Computed values

Task: estimate the r²SCAN result for a pair of Sr_Ta and Ta_Sr antisite defects in O7Sr2Ta2 in #36 (charge: 0).
Answer: close anti-site pair energy 3.95 eV

Task: estimate the r²SCAN result for a pair of Ho_Ti and Ti_Ho antisite defects in GeHoTi in #129 (charge: 0).
Answer: close anti-site pair energy 1.64 eV

Q: What does r²SCAN give for Ir and Sn on each other's sites in Ir5Sn7 in I4mm (charge: 0)?
A: The close anti-site pair energy is 3.11 eV.

Task: estimate the r2SCAN+U result for the Si–V exchange defect in O9P2SiV in #130 (charge: 0).
Answer: close anti-site pair energy 3.55 eV

Q: What does r²SCAN give for a pair of F_S and S_F antisite defects in PbFCl-type FSY (charge: 0)?
A: The close anti-site pair energy is 2.23 eV.

Q: What does r2SCAN+rVV10 give for Sb and Te on each other's sites in hexagonal Sb2Te in P-3m1 (charge: 0)?
A: The close anti-site pair energy is 0.21 eV.

Q: What does r²SCAN give for a pair of B_Sc and Sc_B antisite defects in calcite-type BO3Sc (charge: 0) (remark: ends as another defect, in which an exchanged atom lies far from the site that it was given)?
A: The close anti-site pair energy is 3.41 eV.

Task: estimate the r²SCAN result for Ti and V on each other's sites in Ti7VN8 in Fm-3m (charge: 0).
Answer: close anti-site pair energy 0.05 eV